Computed values

bilayer of WSSe (S-W-Se from the bottom) on MoSe2 midway between AbA BcB and AbA CaC stacking, sites lettered from the bottom, anions in capitals, strained to a common lattice / rev-vdW-DF2 (remark: not checked against measurements) / change in electrostatic potential from the bottom vacuum to the top vacuum: 660.3 mV
a parallel bilayer of MoSe2 in AbA BcB stacking, under a vertical pressure of 1 GPa, sites lettered from the bottom, anions in capitals / optB86b-vdW (remark: not checked against measurements) / change in electrostatic potential from the bottom vacuum to the top vacuum: -65.5 mV / interlayer shear mode (SM) frequency for rigid layers: 20.7 cm-1 / rigid-layer breathing mode frequency: 34.9 cm-1 / valence-band splitting Δv(K) between the two highest bands: 73 meV / V_top − V_bottom (mean electrostatic potential at each layer's atoms): -62.2 mV
a bilayer of MoSSe (S-Mo-Se from the bottom) on MoSe2 in AbA BcB stacking, sites lettered from the bottom, anions in capitals, strained to a common lattice / rev-vdW-DF2 in Quantum ESPRESSO on VASP's geometries (remark: not checked against measurements; a Janus layer's step is sensitive to this code's pseudopotentials) / change in electrostatic potential from the bottom vacuum to the top vacuum: 491.4 mV
antiparallel bilayer of PtSe2 on GaSe midway between AbbA BaC and AbbA CbA stacking, sites lettered from the bottom, anions in capitals, strained to a common lattice / rev-vdW-DF2 (remark: not checked against measurements) / change in electrostatic potential from the bottom vacuum to the top vacuum: -156.9 mV
antiparallel SnS2/GaSe heterobilayer with AbbA BaC stacking (SnS2 on top), sites lettered from the bottom, anions in capitals, strained to a common lattice / optB86b-vdW (remark: not checked against measurements) / change in electrostatic potential from the bottom vacuum to the top vacuum: -131.1 mV / interlayer shear mode (SM) frequency for rigid layers: 16.0 cm-1 / rigid-layer breathing mode frequency: 29.8 cm-1
4-monolayer MoS2 film with an AbA BaB AcA CaC layer arrangement, sites lettered from the bottom, anions in capitals / HSE06-D3(BJ) on r²SCAN+rVV10 geometries (remark: not checked against measurements) / change in electrostatic potential from the bottom vacuum to the top vacuum: -51.8 mV / OOP 2D polarization (positive when pointing up): -0.459 pC/m
antiparallel bilayer of HfSe2 on ZrSe2 midway between AbC AcB and AbC BaC stacking, sites lettered from the bottom, anions in capitals, strained to a common lattice / rev-vdW-DF2 (remark: not checked against measurements) / change in electrostatic potential from the bottom vacuum to the top vacuum: 39.9 mV
antiparallel bilayer of SnS2 on GaS midway between AbbA BaC and AbbA CbA stacking, sites lettered from the bottom, anions in capitals, strained to a common lattice / rev-vdW-DF2 (remark: not checked against measurements) / change in electrostatic potential from the bottom vacuum to the top vacuum: -50.4 mV
van der Waals stack of two identically oriented H-MoTe2 monolayers arranged as AbA BcB, at +2% biaxial strain, sites lettered from the bottom, anions in capitals / optB86b-vdW (remark: not checked against measurements) / change in electrostatic potential from the bottom vacuum to the top vacuum: -67.3 mV / interlayer shear mode (SM) frequency for rigid layers: 16.8 cm-1 / rigid-layer breathing mode frequency: 24.9 cm-1 / valence-band splitting Δv(K) between the two highest bands: 77 meV / V_top − V_bottom (mean electrostatic potential at each layer's atoms): -64.1 mV
a stack of MoSe2, WSe2 and WSe2 (bottom to top) in AbA CaC AcA stacking, sites lettered from the bottom, anions in capitals, strained to a common lattice / HSE06-D3(BJ) on r²SCAN+rVV10 geometries (remark: not checked against measurements) / change in electrostatic potential from the bottom vacuum to the top vacuum: 74.1 mV / OOP 2D polarization (positive when pointing up): 0.656 pC/m
a parallel bilayer of GaSe-type AlTe on InSe in AbbA AbbA stacking, sites lettered from the bottom, anions in capitals, strained to a common lattice / rev-vdW-DF2 (remark: not checked against measurements) / change in electrostatic potential from the bottom vacuum to the top vacuum: 124.8 mV
parallel-stacked bilayer InSe in the AbbA BccB configuration, sites lettered from the bottom, anions in capitals / optB86b-vdW (remark: not checked against measurements) / change in electrostatic potential from the bottom vacuum to the top vacuum: -9.7 mV / interlayer shear mode (SM) frequency for rigid layers: 13.0 cm-1 / rigid-layer breathing mode frequency: 23.1 cm-1 / V_top − V_bottom (mean electrostatic potential at each layer's atoms): -9.9 mV
6L WS2 (AbA/BcB/AbA/BcB/AbA/BcB), sites lettered from the bottom, anions in capitals / HSE06-D3(BJ) on r²SCAN+rVV10 geometries (remark: not checked against measurements) / change in electrostatic potential from the bottom vacuum to the top vacuum: -47.0 mV / OOP 2D polarization (positive when pointing up): -0.416 pC/m
antiparallel bilayer of Bi2Se3 on InSe in AbbA BaCbA stacking, sites lettered from the bottom, anions in capitals, strained to a common lattice / HSE06-D3(BJ) on r²SCAN+rVV10 geometries (remark: not checked against measurements; rough at this method's coarser settings) / change in electrostatic potential from the bottom vacuum to the top vacuum: 23.6 mV
parallel bilayer of PtSe2 on HfS2 in AbC CaB stacking, sites lettered from the bottom, anions in capitals, strained to a common lattice / rev-vdW-DF2 (remark: not checked against measurements) / change in electrostatic potential from the bottom vacuum to the top vacuum: 99.3 mV
bilayer of GaSe-type In2SSe (Se-In-In-S from the bottom) on InSe in AbbA AccA stacking, sites lettered from the bottom, anions in capitals, strained to a common lattice / optB86b-vdW (remark: not checked against measurements) / change in electrostatic potential from the bottom vacuum to the top vacuum: -232.5 mV